Formula & System & Theory & Result \\
\hline
gaseous GaF3⁺ & doublet, cation of: gallium trifluoride & ωB97X-D3(BJ) & length of the shortest bond between central Ga and ligand F 1.673 Å; center-to-ligand d$_{max}$(Ga–F) 1.802 Å; smallest F–Ga–F bond angle 68 degrees; θ$_{max}$(F–Ga–F) 146 degrees \\
gaseous GaF3(C2H4)⁻ & doublet, rearranged, anion of: (ethylene)trifluorogallium & ωB97X-D3(BJ) & shortest Ga–F distance 1.812 Å; shortest Ga–C distance 2.017 Å \\
gaseous GaF3(SMe2) & name: (dimethyl sulfide)trifluorogallium & ωB97X-D3(BJ) & length of the shortest bond between central Ga and ligand F 1.759 Å; center-to-ligand d$_{max}$(Ga–F) 1.773 Å; distance between the gallium and sulfur atoms 2.375 Å; smallest F–Ga–F bond angle 114 degrees; θ$_{max}$(F–Ga–F) 120 degrees; minimum bond angle θ(F–Ga–S) 99 degrees \\